Sn6Ge3Si5 in Cm, gallium-for-tin substitution (site 3 of 6), 1 in 18 | r²SCAN+D3(BJ)-ATM | substitutional energy -0.3 eV